First-principles data

compound, space group, theory, theoretical E_g (direct) [eV]
Sr3FeRhO6, R-3c, hybrid DFT (HSE06), 2.73